Calculated properties

## Ag2PbSnBr6 in R-3
r2SCAN+rVV10 results
4d orbital population per Ag atom (occupied states): 9.9
occupied Ag 4d band centre relative to the VBM: -2.59 eV
6s orbital population per Pb atom (occupied states): 2.0
occupied Pb 6s band centre relative to the VBM: -7.29 eV
6p orbital population per Pb atom (occupied states): 1.4
5s orbital population per Sn atom (occupied states): 1.9

## Bi1 Fe1 O3 in C2/c
r2SCAN+U results
2p orbital population per O atom (occupied states): 5.1
occupied O 2p band centre relative to the VBM: -2.61 eV

## C21H15NS in P-1
r2SCAN+rVV10 results
2p orbital population per C atom (occupied states): 2.8
occupied C 2p band centre relative to the VBM: -5.09 eV
1s orbital population per H atom (occupied states): 0.7
occupied H 1s band centre relative to the VBM: -6.10 eV
2p orbital population per N atom (occupied states): 3.6
occupied N 2p band centre relative to the VBM: -3.33 eV

## CaSnN2 in I-42d
r2SCAN results
5s orbital population per Sn atom (occupied states): 1.0
occupied Sn 5s band centre relative to the VBM: -8.04 eV
5p orbital population per Sn atom (occupied states): 1.2
occupied Sn 5p band centre relative to the VBM: -2.94 eV
2p orbital population per N atom (occupied states): 4.5
occupied N 2p band centre relative to the VBM: -1.82 eV